Calculated properties

HSEsol gives the (100) surface plane of AlPS₄ (No. 82) (5.5 Å slab) an electron affinity of 2.88 eV.

PBE predicts that the (100) surface plane of K-In compound KIn₄ (No. 139) (9.9 Å slab) has a mean distance to the nearest neighbour of 3.152 Å, a distance between the film's outermost nuclei of 7.639 Å and a shortest distance between two atoms of 2.937 Å.

PBEsol predicts that BaC₂N₂S₂ (No. 15) has a mean electronic relative permittivity of 3.464 and a long-wavelength refractive index (mean over directions) of 1.861.

PBEsol predicts that Ta₂CAl (No. 166) has a density of states within about 0.2 eV of the Fermi level of 0.647 states/eV per atom and a mean Fermi velocity of 4.065 10⁵ m/s.

PBE gives the (001) surface plane of ZrHf₂CN₂ (No. 139) (13.9 Å slab) a surface energy of 1.25 J/m².

LDA predicts that the (11-20) surface plane of beryllium zirconium boride BeZrB (No. 187) (5.1 Å slab) has a density of states within about 0.2 eV of the Fermi level of 0.473 states/eV per atom.

HSE06 gives the (010) surface plane of ordered Si₀.₅Ge₀.₅ (No. 44) (H-terminated 6.5 Å slab) an electron affinity of 3.53 eV.

PBE+D3(BJ) gives an antimony substitutional on molybdenum (Sb_Mo) (next to 2 Mo, 2 Se and 4 Te) in MoSeTe (No. 6) (25% Sb doping) (remark: doubtful) a lattice constant c of 13.37 Å.